Simulation summary

hydroxylated monoclinic HfO2(001), with 7.6 bridging OH per nm², then modified (added HF: 0.9 per nm²), recoil ejection of HfF from the surface, kick along the outward normal to the group HfF as a whole, which has 6 Hf-O bonds to the surface and whose Hf lies 1.90 Å below the highest atom, 1.06 nm² cell at 0 K by r2SCAN (remark: not checked against measurements) -> unrelaxed removal energy of neutral HfF (all atoms fixed) 20.68 eV
initially clean asymmetric-dimer Si(100)-p(2×2) with H added to a coverage of 6.8 × 10¹⁴ atoms/cm², recoil ejection of H from the surface, H knocked outward at 0° to the surface normal, no atom higher, 1 H-Si bond to the substrate, 1.18 nm² supercell at 0 K by HSE06 on r2SCAN geometries (remark: the same calculation in r2SCAN missed its lab check on differences between elements' cohesive energies) -> single-point removal energy of neutral H with no geometry optimization 3.49 eV